Simulation summary

BeZnO<sub>2</sub> (I-42d) (temperature: 300, mass of: Be, mass: 65.4) was studied in Boltzmann equation in r²SCAN, with Be's mass set to 65.4, where its Tr(κ<sub>ph</sub>)/3 at T = 300 K from the phonon Boltzmann equation at the r2SCAN level, with one atomic species assigned a different mass equals 29.74 W m⁻¹ K⁻¹, its r2SCAN Boltzmann-transport lattice thermal conductivity κ<sub>l</sub> along the best-conducting direction at 300 K after mass substitution on one element equals 31.62 W m⁻¹ K⁻¹, its smallest principal component of the lattice thermal conductivity tensor at 300 K from the Boltzmann transport equation with r²SCAN and a modified mass for one element equals 25.98 W m⁻¹ K⁻¹, its ratio of κ<sub>ph</sub> along the most conductive direction to that along the least conductive at 300 K with one element assigned a different mass (Boltzmann transport, r²SCAN meta-GGA) equals 1.22, its κ<sub>lat</sub> (avg., isotopically pure, 300 K, r2SCAN-BTE, mass of one element modified) equals 31.03 W m⁻¹ K⁻¹ and its mean relative phonon linewidth at 300 K (BTE, r2SCAN, one element's mass changed) equals 1.21 %.
Within r2SCAN, PtTmGe<sub>2</sub> (Immm) is found to have a width of the energy window where the principal components of Re ε differ in sign of 0.00 eV, a CIELAB chroma of 0.0, a L* value of 75, a redness (a*) of 0.00, a color coordinate b* of 0.0 and a smallest principal plasma frequency ħω_p of 2.41 eV.
Within r²SCAN+U+rVV10, V<sub>3</sub>Si<sub>2</sub>O<sub>8</sub> (P2<sub>1</sub>/c) is found to have a theoretical density of 3.98 g cm⁻³ and an E<sub>hull</sub> (compound itself excluded from the hull) of 43 meV per atom.
Within r²SCAN+rVV10, ordered SnTe<sub>0.875</sub>Se<sub>0.125</sub> (R3m) (remark: without scattering by electrons) is found to have a r2SCAN phonon thermal conductivity in the a direction at 300 K from Boltzmann transport theory of 1.72 W m⁻¹ K⁻¹, a κ<sub>lat</sub>,b (300 K, BTE, r2SCAN) of 1.72 W m⁻¹ K⁻¹, a lattice thermal conductivity along the c axis at 300 K (BTE, r2SCAN) of 1.64 W m⁻¹ K⁻¹, a lattice contribution to the thermal conductivity at 300 K (directional average, single isotope per element, r2SCAN + BTE) of 1.71 W m⁻¹ K⁻¹ and a lattice contribution to the thermal conductivity at 300 K, maximized over direction (Boltzmann equation, r2SCAN functional) of 1.72 W m⁻¹ K⁻¹.
Zn2BeO3 (Imm2) was studied in r²SCAN+rVV10, where its lattice contribution to the thermal conductivity at 300 K, maximized over direction (Boltzmann equation, r2SCAN functional) equals 26.91 W m⁻¹ K⁻¹ and its increase in lattice thermal conductivity on isotopic purification at 300 K (dispersion-corrected r2SCAN) equals 9.93 %.
Within r2SCAN, La3SnTe2 (C2/c) is found to have a spectral width of the transparent region above the lowest plasmon frequency of 0.00 eV, a width of the energy window where the principal components of Re ε differ in sign of 0.00 eV, a CIELAB chroma of 6, a L* value of 66, a redness (a*) of -1 and a color coordinate b* of 5.
PSe<sub>2</sub> (P2<sub>1</sub>) was studied in r²SCAN+rVV10, where its formation energy from the elements equals 0.0 eV atom⁻¹.
Cd2Sn2AsP3 (C2) was studied in AMSET without the carriers' screening of phonons (r²SCAN's bands fitted to HSE06's, with spin-orbit coupling), where its ratio of POP to total scattering rate for electrons in the pristine crystal at T = 300 K equals 96 %, its AMSET n-type PF_best/PF_worst at 300 K and the optimal doping for the best axis equals 1.1, its (S²σ)_max along the best-performing axis (n-type, T = 300 K, AMSET) equals 7.7 μW/(cm K²), its n-type electrical conductivity from AMSET at a carrier density of 10¹⁹ cm⁻³ and T = 300 K equals 1452 S/cm and its electron drift mobility μ computed using AMSET at a carrier density of 10¹⁹ cm⁻³ and 300 K equals 906 cm²/(V s).